{"compound": "MoWS4", "system": "neutral W vacancy in a sheet, 36-atom cell", "method": "PBEsol", "vertical distance between the top and bottom atoms [Å]": 3.138, "average outward displacement of the defect's nearest neighbors [Å]": 0.035, "maximum displacement of a host atom from its unrelaxed position [Å]": 0.051}